Stillinger-Weber (force field) run on Cd₂Zn₂S₃Se [Pmm2] (remark: without LO-TO splitting) finished: maximum zone-center phonon frequency (no LO-TO splitting) = 445 cm⁻¹